DFT results

Q: What does r²SCAN+rVV10 give for the ligand transfer F* + AlCl(CH3)2 → CH3* + AlFCl(CH3), which hands CH3 to a top Al atom (originally bonded to 3 O and 3 F) on fluorinated α-Al<sub>2</sub>O<sub>3</sub>(0001), θ(F) = 15.3 nm⁻² (1.37 nm² cell) (remark: a surface atom is also pulled from its site; the product has a lower form)?
A: The new carbon–aluminum bond length in the product is 1.91 Å.